Calculated properties

the reaction Ru(cymene)(tmm)* → Ru(CH2C(CH)CH2)(cymene)* + H* on Ru(0001) precovered with 5.0 H per nm², 1.59 nm² cell, cymene: p-cymene, tmm: trimethylenemethane; harmonic transition-state theory on r²SCAN+rVV10//rev-vdW-DF2 (remark: the same calculation in rev-vdW-DF2 missed its lab check on clean surfaces' barriers; the search may have missed a lower arrangement of the layer; any barrier to entering the layer is left out; may be too fast, as any rise to the separated fragments isn't counted); log10 of the reaction probability per collision from the gas (300 °C, if the layer doesn't block it) 0.0
*NH3 → *NH2 + *H on Mo(110) predosed with fluorine to 10.7 atoms nm⁻², in-plane cell area 1.12 nm²; harmonic transition-state theory on optB88-vdW//rev-vdW-DF2 (remark: the same calculation in rev-vdW-DF2 missed its lab check on clean surfaces' barriers; the layer has a lower arrangement that the search missed; the barrier may be too high, as the path starts above the reactants' lowest state; any barrier to entering the layer is left out); log10 of the reaction probability per collision from the gas (300 °C, if the layer doesn't block it) -0.5
H2_ads → 2 H_ads on Ir(111) (preadsorbed acac, 3.1 nm⁻²), 1.61 nm² cell, acac: acetylacetonate; harmonic transition-state theory on rev-vdW-DF2 (remark: this method missed its lab check on clean surfaces' barriers; the layer has a lower arrangement that the search missed; the search may have missed a lower arrangement of the layer; no saddle, as the path falls straight to the products); log10 of the reaction probability per collision from the gas (300 °C, if the layer doesn't block it) -1.1
reaction Rh(acac)3* → Rh(CH3C(O)CHC(CH2)O)(acac)2* + H* on Rh(111) precovered with 3.8 NH per nm², 1.57 nm² cell, acac: acetylacetonate; harmonic transition-state theory on optB88-vdW//rev-vdW-DF2 (remark: the same calculation in rev-vdW-DF2 missed its lab check on clean surfaces' barriers; any barrier to entering the layer is left out; may be too fast, as any rise to the separated fragments isn't counted); log10 of the reaction probability per collision from the gas (300 °C, if the layer doesn't block it) -0.1
the reaction Al(CH3)3* → Al(CH3)2* + CH3* on Al/Ni-terminated NiAl(110) precovered with 7.5 CH3 per nm², 0.94 nm² cell; harmonic transition-state theory on RPBE//rev-vdW-DF2 (remark: the barrier may be too high, as the path starts above the reactants' lowest state; the saddle has no imaginary mode on a rigid slab; may be too fast, as any rise to the separated fragments isn't counted); log10 of the reaction probability per collision from the gas (300 °C, if the layer doesn't block it) -28.5
HCN(a) → CN(a) + H(a) on HfN(100)-Hf/N; harmonic transition-state theory on r²SCAN+rVV10//rev-vdW-DF2 (remark: the same calculation in rev-vdW-DF2 missed its lab check on barriers); log10 of the reaction probability per collision from the gas (300 °C) 0.0
the reaction AlH3(N(CH3)3)* → AlH3* + N(CH3)3* on Al-terminated θ-CuAl2(001) precovered with 21.9 Cu per nm², 1.46 nm² cell; harmonic transition-state theory on rev-vdW-DF2 (remark: this method missed its lab check on clean surfaces' barriers; the layer has a lower arrangement that the search missed; the barrier may be far too high, as the path may not begin at the reactant's lowest pose; the surface itself rearranges; counts from the reactant's rearranged layer; the top may be too high, as its layer is in a higher form than the reactant's; the layer is metastable; may be too fast, as any rise to the separated fragments isn't counted); log10 of the reaction probability per collision from the gas (300 °C) 0.0
surface reaction Si3H8* → SiH3SiH2SiH2* + H* on the Si-terminated IrSi(011) surface (axes b < a < c); harmonic transition-state theory on r²SCAN+rVV10//rev-vdW-DF2 (remark: the same calculation in rev-vdW-DF2 missed its lab check on barriers; it probably has a faster way to split; no saddle was found on the path); log10 of the reaction probability per collision from the gas (300 °C) 0.0
the reaction SiH3CH3* → SiH2CH3* + H* on Si-terminated tetragonal MoSi2(112) precovered with 14.5 F per nm², 1.24 nm² cell; harmonic transition-state theory on r²SCAN+rVV10//rev-vdW-DF2 (remark: the same calculation in rev-vdW-DF2 missed its lab check on clean surfaces' barriers; the layer has a lower arrangement that the search missed; the surface itself rearranges; the layer rearranges into a higher form than its reference, and a lower one may exist; may include a further rebuilding of the surface); log10 of the reaction probability per collision from the gas (300 °C, if the layer doesn't block it) -8.0
decomposition of surface-bound Si3H8 to SiH3SiH2SiH2* and H* on Ru/Si-terminated CsCl-type RuSi (110); harmonic transition-state theory on rev-vdW-DF2 (remark: this method missed its lab check on barriers; the surface itself rearranges; it probably has a faster way to split); log10 of the reaction probability per collision from the gas (300 °C) 0.0